| formula | space group | functional | energy of mixing from Ga4AlSb5 and In4AlSb5 in the Cm structure [meV/atom] |
|---|---|---|---|
| In3Ga5Al2Sb10 | Pm | GGA-PBE | 6.367 |